Relaxed structures from a DFT study of an As vacancy near the interface of Al2O3 on In0.5Ga0.5As(110)

They can include metastable forms and reference structures, such as a clean host or a free molecule. Learned potentials proposed many of the starting structures, and made any amorphous part.

A periodic cell (Al60As53Ga30H4In24O90, charge +3), relaxed in HSE06:
261
Lattice="11.849 0 0 0 12.4576 0 0.4713 -0.3127 30.4117" pbc="T T T"
As 1.685 4.136 0.156
As 1.654 8.205 0.167
As 7.36 8.25 0.161
As 1.667 12.433 0.283
As 7.823 4.127 0.409
Ga 3.128 6.186 0.483
Ga 9.089 1.897 0.589
Ga 8.905 6.444 0.616
Ga 8.947 10.018 0.686
Ga 2.799 2.092 0.832
Ga 2.76 10.284 0.757
As 7.776 12.274 0.822
H 8.605 12.29 2.094
In 0.237 4.119 2.321
In 0.287 8.21 2.381
In 6.08 8.208 2.431
In 0.192 12.344 2.433
In 6.153 4.152 2.466
As 10.461 6.189 2.532
As 10.514 2.016 2.597
As 4.495 2.111 2.617
As 4.481 6.152 2.584
As 4.44 10.248 2.564
As 10.477 10.232 2.604
In 5.865 12.386 2.64
As 7.666 8.247 4.546
Ga 9.01 1.983 4.581
As 1.779 4.106 4.565
As 7.694 4.091 4.6
Ga 3.15 6.202 4.623
Ga 9.045 6.192 4.575
As 1.768 8.234 4.567
Ga 3.132 10.299 4.642
Ga 9.047 10.306 4.615
As 1.757 12.365 4.575
As 7.622 12.373 4.626
Ga 3.089 1.987 4.651
In 11.682 4.081 6.225
In 0.168 8.264 6.597
In 0.184 12.364 6.627
As 10.369 1.929 6.707
As 4.498 2.027 6.722
In 6.149 4.08 6.71
As 4.529 6.146 6.684
As 10.374 6.229 6.711
In 6.138 8.255 6.655
As 4.51 10.31 6.697
As 10.404 10.319 6.692
In 6.12 12.376 6.745
As 1.684 8.303 8.75
As 7.682 -0.07 8.834
Ga 3.443 1.519 8.836
Ga 9.034 2.003 8.805
As 7.7 4.078 8.799
Ga 9.028 6.163 8.802
Ga 3.447 6.664 8.768
As 7.687 8.241 8.771
Ga 3.154 10.309 8.751
Ga 9.065 10.317 8.77
As 1.696 12.324 8.781
As 4.514 10.31 10.793
As 10.391 10.316 10.841
In 0.179 -0.097 10.935
In 6.101 -0.071 10.929
As 10.358 1.929 10.901
As 4.481 2.022 10.949
In 6.127 4.07 10.876
As 4.508 6.139 10.855
As 10.382 6.222 10.885
In 6.118 8.245 10.872
In 0.178 8.273 10.914
In 11.7 4.066 11.337
Ga 3.126 6.216 12.916
As 1.778 8.272 12.943
Ga 3.21 10.314 12.883
Ga 8.948 10.338 12.869
As 1.772 -0.124 12.98
As 7.598 -0.045 13.043
Ga 8.975 1.996 13.036
As 1.835 4.081 12.962
As 7.623 4.092 13.009
Ga 8.992 6.171 13.004
As 7.629 8.228 12.981
Ga 3.123 1.937 13.079
In 11.856 -0.13 14.935
As 10.275 10.281 14.878
As 4.608 10.377 14.884
As 10.466 2.033 15.007
As 4.411 6.149 14.994
As 10.437 6.154 15.008
In 11.931 8.308 14.966
In 6.042 4.08 15.148
In 12.047 4.087 15.078
In 6.021 8.206 15.086
As 4.479 2.004 15.171
In 6.23 -0.013 15.342
Ga 2.625 6.449 16.711
Ga 3.027 10.295 16.735
As 1.663 -0.086 16.915
Ga 2.812 2.052 17.049
As 7.931 3.823 16.989
Ga 8.91 10.261 16.953
Ga 9.011 6.018 17.05
As 1.384 8.48 17.137
As 7.58 8.07 17.189
As 1.506 4.263 17.323
As 7.809 -0.021 17.441
Ga 9.637 1.726 17.382
H 3.995 10.387 17.978
H 7.08 4.009 18.225
O 3.586 6.642 18.343
O 10.317 10.002 18.296
O 10.83 2.842 18.468
O 3.386 1.471 18.896
O 9.953 5.555 18.859
O 10.479 0.511 18.994
Al 11.325 4.462 19.139
O 4.983 4.072 19.153
Al 10.961 11.356 19.224
Al 2.093 0.143 19.301
Al 3.809 5.3 19.434
Al 3.85 7.86 19.592
Al 7.022 8.457 19.643
O 5.152 9.037 19.586
Al 9.723 9.114 19.736
O 8.034 9.884 19.694
O 0.777 11.194 19.719
O 8.742 7.67 19.863
Al 11.167 1.839 19.979
Al 4.013 2.695 20.003
O 6.249 11.575 20.077
O 2.764 4.103 20.224
O 3.181 11.274 20.233
O 1.097 1.367 20.275
Al 8.976 6.041 20.264
O 2.267 8.368 20.332
O 5.919 2.301 20.428
Al 6.23 4.017 20.426
O 0.676 5.694 20.397
Al 4.842 10.62 20.351
O 7.333 5.388 20.541
O 4.516 6.521 20.538
Al 1.86 10.11 20.532
O 11.262 8.547 20.666
Al 6.293 0.679 20.785
O 10.908 3.609 20.751
O 10.058 10.757 20.765
Al 8.065 11.2 20.788
Al 0.759 7.394 20.894
O 8.027 0.528 21.113
O 6.687 7.955 21.405
Al 1.647 4.623 21.496
Al 5.926 6.33 21.624
O 10.648 1.184 21.675
O 3.529 2.156 21.676
Al 1.842 1.793 21.805
O 5.427 4.514 21.927
O 9.806 5.94 21.872
Al 11.16 9.955 21.985
O 5.204 0.411 22.086
O 1.167 9.968 22.148
O 4.956 10.188 22.114
Al 8.994 1.41 22.236
Al 10.178 4.207 22.253
O 7.734 10.489 22.412
O 1.121 3.211 22.517
O 8.72 3.141 22.613
Al 6.433 9.26 22.565
O 2.606 5.45 22.714
O 0.548 7.075 22.698
O 1.394 0.51 22.964
Al 4.795 1.975 23.004
Al 10.611 7.157 23.005
Al 11.447 0.424 23.056
O 5.176 6.6 23.185
O 10.407 8.884 23.188
Al 4.302 5.037 23.348
O 11.019 11.245 23.302
Al 4.732 11.606 23.25
O 8.919 0.438 23.713
O 11.113 4.393 23.717
Al 1.937 9.67 23.716
O 2.863 8.188 23.832
O 6.423 1.966 23.89
Al 1.943 6.625 23.912
O 4.251 3.42 24.046
Al 7.929 11.395 23.971
Al 7.568 3.298 24.117
O 3.177 10.904 24.132
O 4.066 0.743 24.173
O 6.107 8.738 24.192
O 6.227 11.688 24.201
Al 0.443 3.001 24.29
O 11.155 1.569 24.355
Al 4.499 7.658 24.407
Al 2.323 0.573 24.489
O 10.101 6.712 24.619
Al 10.695 10.046 24.608
O 6.898 4.747 24.665
O 3.573 6.033 24.91
O 0.672 9.695 24.916
O 2.035 2.245 24.967
O 8.849 10.282 24.966
Al 9.489 1.287 25.219
Al 5.979 0.677 25.269
Al 11.21 5.342 25.254
O 8.795 2.917 25.353
O 0.883 6.398 25.384
Al 3.676 2.79 25.577
O 12.057 3.843 25.849
Al 6.528 8.501 25.904
O 2.037 -0.193 26.039
O 7.693 0.464 25.953
Al 3.298 11.026 25.966
O 7.498 7.006 26.075
Al 9.245 7.027 26.146
O 4.796 8.175 26.13
O 4.997 1.806 26.348
Al 6.821 5.307 26.292
O 4.897 11.462 26.323
O 10.753 10.316 26.393
Al 3.764 5.617 26.638
O 2.977 3.992 26.734
O 10.176 5.65 26.754
O 2.498 9.714 26.824
Al 0.639 9.946 26.767
Al 8.955 10.093 26.785
O 10.065 1.408 26.871
O 7.109 9.81 26.931
O 5.349 5.435 27.092
Al 1.166 6.812 27.128
Al 8.953 3.041 27.151
Al 1.305 3.67 27.216
O 9.425 8.363 27.279
O 2.879 6.964 27.438
O 7.698 4.294 27.489
Al 3.714 8.569 27.511
O 12.139 8.27 27.582
Al 7.888 0.331 27.712
Al 5.727 10.723 27.694
Al 1.742 0.335 27.792
O 0.928 1.99 27.817
O 0.73 5.261 27.942
O 0.488 11.473 27.958
O 9.045 11.464 27.979
Al 4.939 1.197 28.082
Al 11.069 1.86 28.218
O 6.259 -0.135 28.303
O 3.362 0.569 28.268
O 8.018 1.976 28.273
O 10.374 3.502 28.312
Al 10.844 5.199 28.324
O 4.704 9.578 28.501
Al 10.648 8.246 28.593
Al 10.703 11.479 28.741
Al 6.919 3.3 28.84
O 5.409 2.539 29.059
O 10.5 6.592 29.342
O 10.683 0.714 29.488
O 10.569 9.808 29.471
H 4.71 5.872 29.784

A periodic cell (Al60As53Ga30H4In24O90, charge +2, net moment 1 μB), relaxed in HSE06:
261
Lattice="11.849 0 0 0 12.4576 0 0.4713 -0.3127 30.4117" pbc="T T T"
As 1.645 4.141 0.248
As 1.656 8.217 0.193
As 7.367 8.246 0.191
As 1.661 12.436 0.308
As 7.82 4.126 0.423
Ga 3.115 6.18 0.516
Ga 9.09 1.9 0.621
Ga 8.912 6.438 0.645
Ga 8.952 10.019 0.711
Ga 2.757 10.292 0.809
As 7.769 12.277 0.837
Ga 2.774 2.098 0.888
H 8.598 12.288 2.108
In 0.289 8.212 2.415
In 0.238 4.12 2.453
In 6.146 4.157 2.49
In 6.088 8.203 2.473
In 0.191 12.352 2.471
As 10.51 2.019 2.627
As 4.472 6.155 2.609
As 10.461 6.192 2.562
As 10.476 10.237 2.627
As 4.449 10.254 2.599
As 4.485 2.119 2.651
In 5.869 12.401 2.685
Ga 9.037 2.018 4.631
As 7.689 4.099 4.622
Ga 9.076 6.169 4.624
As 1.767 8.226 4.598
As 7.682 8.234 4.581
Ga 9.035 10.312 4.639
As 1.756 12.384 4.605
Ga 3.073 2.034 4.693
As 1.719 4.113 4.721
Ga 3.132 6.166 4.654
Ga 3.113 10.304 4.665
As 7.636 12.399 4.658
In 0.141 8.256 6.618
In 0.156 12.387 6.648
As 4.494 2.039 6.745
As 10.397 1.982 6.739
In 6.146 4.09 6.74
As 4.524 6.154 6.701
As 10.404 6.19 6.745
In 6.123 8.263 6.669
As 4.5 10.319 6.707
As 10.398 10.327 6.704
In 6.103 -0.07 6.76
In 11.937 4.086 6.785
As 7.665 -0.067 8.841
Ga 3.374 1.595 8.842
Ga 9.044 1.983 8.81
As 7.725 4.088 8.805
Ga 9.04 6.202 8.806
Ga 3.387 6.622 8.771
As 1.674 8.317 8.756
As 7.671 8.257 8.778
Ga 3.143 10.32 8.759
Ga 9.049 10.327 8.776
As 1.689 12.334 8.786
In 11.935 4.072 10.822
As 4.501 6.146 10.848
As 4.504 10.319 10.8
As 10.385 10.325 10.842
In 6.085 -0.061 10.928
In 12.002 -0.073 10.924
As 4.479 2.035 10.941
As 10.389 1.985 10.881
In 6.126 4.082 10.856
As 10.411 6.188 10.864
In 6.103 8.252 10.87
In 12.001 8.267 10.906
As 1.775 4.086 12.846
Ga 3.106 6.184 12.893
As 1.776 8.266 12.926
Ga 3.19 10.321 12.878
Ga 8.941 10.346 12.858
As 1.771 -0.102 12.96
As 7.616 -0.016 13.023
Ga 3.106 1.985 13.049
Ga 9.005 2.032 12.997
As 7.622 4.103 12.997
Ga 9.028 6.153 12.971
As 7.647 8.217 12.96
In 11.858 -0.121 14.908
As 10.277 10.287 14.868
As 4.618 10.385 14.864
As 10.469 2.042 14.988
In 12.048 4.095 14.991
As 4.401 6.154 14.973
As 10.445 6.165 14.998
In 11.945 8.32 14.954
In 6.031 4.084 15.123
In 6.026 8.204 15.051
As 4.467 2.01 15.151
In 6.239 0.003 15.314
Ga 2.624 6.451 16.692
Ga 3.05 10.314 16.725
As 1.656 -0.084 16.905
Ga 8.912 10.268 16.936
Ga 2.805 2.055 17.029
As 7.923 3.833 16.971
Ga 9.014 6.024 17.027
As 1.406 8.497 17.129
As 7.576 8.072 17.173
Ga 9.62 1.75 17.343
As 1.489 4.266 17.276
As 7.809 -0.011 17.43
H 4.019 10.431 17.971
H 7.091 4.006 18.223
O 3.578 6.631 18.334
O 10.314 9.996 18.29
O 10.821 2.832 18.457
O 3.382 1.465 18.89
O 9.951 5.549 18.851
O 10.472 0.5 19.001
O 4.974 4.064 19.146
Al 11.321 4.451 19.112
Al 10.959 11.349 19.216
Al 2.089 0.14 19.288
Al 3.795 5.288 19.421
Al 3.843 7.849 19.579
Al 7.019 8.448 19.626
O 5.145 9.027 19.576
Al 9.719 9.108 19.727
O 8.03 9.876 19.686
O 0.773 11.186 19.716
O 8.74 7.664 19.861
Al 11.161 1.829 19.967
Al 4.008 2.686 19.995
O 6.247 11.568 20.07
O 2.757 4.091 20.219
O 3.178 11.268 20.23
O 1.094 1.36 20.269
Al 8.975 6.033 20.253
O 2.267 8.361 20.332
Al 4.837 10.612 20.335
O 5.918 2.296 20.42
Al 6.225 4.012 20.413
O 0.68 5.693 20.393
O 7.329 5.382 20.534
O 4.507 6.51 20.528
Al 1.858 10.104 20.525
O 10.912 3.606 20.739
O 11.261 8.541 20.661
Al 6.292 0.673 20.774
O 10.053 10.746 20.761
Al 8.066 11.194 20.777
Al 0.759 7.39 20.89
O 8.024 0.52 21.11
O 6.679 7.948 21.393
Al 1.64 4.616 21.488
Al 5.919 6.323 21.611
O 10.646 1.184 21.674
O 3.529 2.149 21.672
Al 1.84 1.787 21.797
O 5.423 4.507 21.918
O 9.803 5.933 21.866
Al 11.159 9.947 21.976
O 5.209 0.408 22.081
O 1.166 9.961 22.143
O 4.955 10.184 22.104
Al 8.992 1.403 22.232
Al 10.18 4.2 22.242
O 7.733 10.481 22.403
O 1.118 3.203 22.513
O 8.721 3.135 22.609
Al 6.43 9.253 22.553
O 2.601 5.441 22.709
O 0.546 7.069 22.696
O 1.393 0.506 22.96
Al 4.796 1.969 22.999
Al 10.608 7.15 23
Al 11.445 0.419 23.051
O 5.173 6.592 23.175
O 10.407 8.878 23.183
Al 4.733 11.602 23.242
Al 4.298 5.029 23.337
O 11.019 11.239 23.295
O 8.919 0.433 23.71
O 11.111 4.389 23.71
Al 1.938 9.665 23.711
O 2.862 8.181 23.824
O 6.423 1.96 23.891
Al 1.941 6.618 23.908
O 4.251 3.415 24.041
Al 7.931 11.386 23.96
Al 7.571 3.291 24.115
O 3.18 10.896 24.129
O 4.063 0.736 24.164
O 6.109 8.73 24.181
O 6.23 11.683 24.193
Al 0.44 2.995 24.284
O 11.155 1.562 24.354
Al 4.499 7.65 24.398
Al 2.321 0.57 24.485
O 10.099 6.708 24.618
Al 10.697 10.04 24.6
O 6.906 4.743 24.661
O 3.57 6.026 24.903
O 0.674 9.688 24.91
O 2.034 2.242 24.963
O 8.851 10.277 24.959
Al 9.487 1.279 25.221
Al 5.979 0.666 25.271
Al 11.209 5.338 25.251
O 8.797 2.911 25.351
O 0.883 6.393 25.382
Al 3.677 2.785 25.573
O 12.055 3.838 25.841
Al 6.529 8.498 25.896
O 2.034 -0.197 26.035
O 7.696 0.46 25.953
Al 3.3 11.027 25.964
O 7.502 7.003 26.072
Al 9.25 7.026 26.15
O 4.796 8.169 26.119
O 4.993 1.799 26.342
Al 6.826 5.303 26.288
O 4.903 11.464 26.31
O 10.755 10.311 26.382
Al 3.762 5.613 26.633
O 2.976 3.987 26.73
O 10.183 5.65 26.755
O 2.5 9.712 26.819
Al 0.638 9.943 26.764
Al 8.96 10.092 26.781
O 10.071 1.408 26.871
O 7.113 9.809 26.918
O 5.349 5.433 27.079
Al 1.164 6.807 27.129
Al 8.958 3.039 27.151
Al 1.301 3.663 27.208
O 9.428 8.362 27.28
O 2.878 6.961 27.431
O 7.703 4.293 27.486
Al 3.716 8.565 27.503
O 12.138 8.267 27.582
Al 7.893 0.329 27.715
Al 5.732 10.723 27.683
Al 1.742 0.329 27.797
O 0.93 1.988 27.82
O 0.734 5.252 27.94
O 0.486 11.467 27.958
O 9.051 11.461 27.976
Al 4.938 1.198 28.083
Al 11.069 1.856 28.226
O 6.261 -0.136 28.296
O 3.365 0.555 28.258
O 8.024 1.974 28.272
O 10.378 3.5 28.309
Al 10.847 5.198 28.332
O 4.715 9.572 28.48
Al 10.649 8.243 28.603
Al 6.929 3.299 28.846
Al 10.705 11.476 28.758
O 5.415 2.546 29.043
O 10.505 6.591 29.346
O 10.684 0.71 29.494
O 10.569 9.806 29.477
H 4.673 5.85 29.793

A periodic cell (Al60As53Ga30H4In24O90, charge +1), relaxed in HSE06:
261
Lattice="11.849 0 0 0 12.4576 0 0.4713 -0.3127 30.4117" pbc="T T T"
As 1.65 8.226 0.216
As 7.37 8.24 0.218
As 1.593 4.147 0.344
As 1.653 12.441 0.33
As 7.812 4.126 0.441
Ga 3.091 6.173 0.553
Ga 9.089 1.907 0.658
Ga 8.916 6.431 0.677
Ga 8.95 10.02 0.732
Ga 2.742 2.105 0.947
Ga 2.747 10.298 0.853
As 7.76 12.283 0.855
H 8.589 12.286 2.126
In 0.284 8.212 2.445
In 6.131 4.162 2.518
In 6.084 8.196 2.509
In 0.185 12.359 2.502
In 0.244 4.122 2.596
As 4.45 6.156 2.639
As 10.456 6.191 2.598
As 10.471 10.241 2.647
As 4.451 10.26 2.627
As 10.503 2.025 2.662
As 4.462 2.129 2.693
In 5.864 12.417 2.726
As 7.681 4.104 4.639
As 1.758 8.222 4.625
As 7.689 8.226 4.607
As 1.748 12.395 4.633
As 7.642 -0.041 4.686
Ga 9.053 2.039 4.687
Ga 3.039 2.072 4.741
Ga 3.098 6.134 4.691
Ga 9.095 6.157 4.68
Ga 3.094 10.308 4.688
Ga 9.023 10.317 4.663
As 1.65 4.118 4.906
In 0.104 8.232 6.634
In 0.117 -0.036 6.662
As 4.522 6.163 6.714
In 6.115 8.272 6.685
As 4.489 10.326 6.721
As 10.394 10.331 6.717
In 6.093 -0.065 6.778
As 4.49 2.047 6.765
As 10.44 2.07 6.76
In 6.144 4.099 6.766
As 10.447 6.115 6.77
In 0.272 4.09 7.267
As 7.662 -0.058 8.848
Ga 3.345 1.617 8.849
Ga 9.069 1.974 8.811
As 7.743 4.094 8.807
Ga 9.063 6.224 8.808
Ga 3.371 6.632 8.776
As 1.658 8.328 8.763
As 7.669 8.262 8.783
Ga 3.124 10.329 8.768
Ga 9.034 10.333 8.781
As 1.673 12.343 8.791
In 0.266 4.078 10.352
In 6.124 4.093 10.834
As 10.453 6.117 10.847
As 4.498 6.157 10.846
As 4.495 10.328 10.803
As 10.381 10.333 10.841
In 6.077 -0.053 10.926
In 11.964 -0.037 10.918
As 4.475 2.046 10.935
As 10.434 2.076 10.861
In 11.963 8.246 10.903
In 6.097 8.262 10.867
As 1.705 4.092 12.693
Ga 8.931 10.355 12.848
As 1.762 -0.086 12.942
Ga 9.026 2.058 12.934
Ga 9.053 6.145 12.923
Ga 3.069 6.156 12.865
As 7.658 8.213 12.946
As 1.768 8.267 12.908
Ga 3.172 10.33 12.873
As 7.625 0.009 13.009
Ga 3.071 2.03 13.016
As 7.618 4.114 12.98
In 11.853 -0.109 14.888
As 10.473 2.062 14.942
In 12.061 4.11 14.894
As 4.379 6.158 14.948
In 11.95 8.332 14.939
As 10.274 10.296 14.859
As 4.619 10.394 14.853
As 10.449 6.175 14.975
In 6.019 8.202 15.021
As 4.445 2.015 15.126
In 6.005 4.089 15.083
In 6.241 0.02 15.291
Ga 2.615 6.454 16.676
Ga 3.056 10.323 16.717
As 1.643 -0.085 16.9
As 7.901 3.864 16.939
Ga 8.917 10.283 16.926
Ga 2.795 2.053 17.01
Ga 9.017 6.043 16.995
As 1.408 8.505 17.124
As 1.468 4.263 17.23
As 7.57 8.083 17.157
Ga 9.569 1.823 17.258
As 7.814 0.015 17.421
H 4.017 10.45 17.971
H 7.102 4.001 18.216
O 3.573 6.623 18.321
O 10.312 9.986 18.287
O 10.791 2.808 18.431
O 9.947 5.54 18.833
O 3.379 1.458 18.884
O 10.455 0.471 19.037
O 4.974 4.055 19.138
Al 11.305 4.425 19.067
Al 10.963 11.335 19.214
Al 2.085 0.135 19.276
Al 3.79 5.278 19.404
Al 3.841 7.841 19.565
Al 7.02 8.441 19.612
O 5.143 9.02 19.569
Al 9.719 9.099 19.722
O 8.029 9.869 19.682
O 0.778 11.172 19.715
Al 11.145 1.81 19.948
O 8.74 7.655 19.855
Al 4.005 2.678 19.986
O 6.249 11.562 20.064
O 2.757 4.081 20.209
Al 8.978 6.023 20.239
O 3.181 11.266 20.232
O 1.087 1.354 20.259
O 2.273 8.356 20.332
Al 4.838 10.607 20.325
O 5.919 2.29 20.417
Al 6.223 4.006 20.404
O 0.693 5.695 20.393
O 7.33 5.374 20.525
O 4.507 6.499 20.513
Al 1.865 10.098 20.523
O 10.909 3.599 20.712
O 11.263 8.529 20.662
Al 6.296 0.666 20.766
O 10.052 10.726 20.764
Al 8.075 11.188 20.77
Al 0.766 7.384 20.889
O 8.025 0.512 21.115
O 6.678 7.942 21.383
Al 1.643 4.612 21.477
Al 5.917 6.318 21.599
O 10.649 1.192 21.683
O 3.527 2.143 21.667
Al 1.836 1.781 21.785
O 5.425 4.502 21.912
O 9.806 5.925 21.856
Al 11.163 9.936 21.973
O 5.214 0.404 22.076
O 1.171 9.952 22.143
O 4.958 10.18 22.099
Al 8.993 1.399 22.232
Al 10.188 4.191 22.225
O 7.736 10.474 22.398
O 1.116 3.199 22.503
Al 6.433 9.247 22.544
O 8.724 3.132 22.605
O 2.602 5.432 22.706
O 0.549 7.065 22.698
O 1.393 0.503 22.956
Al 4.798 1.963 22.992
Al 10.61 7.141 22.994
Al 11.445 0.414 23.05
O 5.173 6.587 23.165
O 10.41 8.869 23.183
Al 4.737 11.597 23.237
Al 4.299 5.024 23.33
O 11.023 11.232 23.29
O 8.923 0.428 23.712
O 11.111 4.384 23.701
Al 1.943 9.659 23.71
O 2.866 8.175 23.821
O 6.426 1.957 23.888
Al 1.943 6.612 23.905
O 4.255 3.41 24.035
Al 7.936 11.379 23.952
Al 7.576 3.288 24.112
O 3.184 10.89 24.128
O 4.063 0.731 24.157
O 6.115 8.723 24.174
O 6.235 11.681 24.187
Al 0.441 2.99 24.275
O 11.16 1.553 24.358
Al 4.503 7.643 24.393
Al 2.321 0.568 24.48
O 10.099 6.7 24.614
Al 10.702 10.034 24.596
O 6.912 4.739 24.66
O 3.573 6.02 24.899
O 0.678 9.682 24.909
O 2.037 2.241 24.957
O 8.854 10.274 24.955
Al 9.491 1.274 25.224
Al 11.209 5.333 25.246
Al 5.984 0.661 25.27
O 8.802 2.907 25.35
O 0.886 6.387 25.381
Al 3.679 2.781 25.568
O 12.056 3.833 25.832
Al 6.534 8.494 25.891
O 2.033 -0.198 26.032
O 7.7 0.461 25.956
Al 3.303 11.029 25.964
O 7.508 7.001 26.07
O 4.8 8.164 26.111
Al 9.257 7.023 26.151
O 4.993 1.794 26.336
Al 6.831 5.299 26.288
O 4.909 11.463 26.302
O 10.759 10.307 26.375
Al 3.764 5.609 26.63
O 2.976 3.982 26.725
O 10.193 5.649 26.756
O 2.504 9.711 26.816
Al 0.64 9.939 26.765
Al 8.967 10.09 26.779
O 10.076 1.408 26.874
O 7.119 9.807 26.91
O 5.352 5.434 27.071
Al 1.164 6.802 27.13
Al 8.964 3.037 27.152
Al 1.299 3.657 27.199
O 9.434 8.361 27.28
O 2.88 6.959 27.424
O 7.709 4.292 27.486
Al 3.72 8.562 27.498
O 12.14 8.264 27.582
Al 7.899 0.329 27.718
Al 5.738 10.723 27.676
Al 1.742 0.324 27.803
O 0.932 1.987 27.823
O 0.74 5.243 27.939
O 0.487 11.461 27.959
O 9.058 11.459 27.974
Al 4.94 1.198 28.082
O 3.37 0.544 28.247
Al 11.07 1.853 28.238
O 6.264 -0.137 28.291
O 8.031 1.974 28.274
O 10.382 3.5 28.308
Al 10.852 5.197 28.339
O 4.725 9.567 28.464
Al 10.651 8.241 28.611
Al 10.707 11.475 28.773
Al 6.939 3.299 28.853
O 5.421 2.551 29.027
O 10.508 6.59 29.348
O 10.687 0.705 29.5
O 10.567 9.803 29.483
H 4.629 5.821 29.809
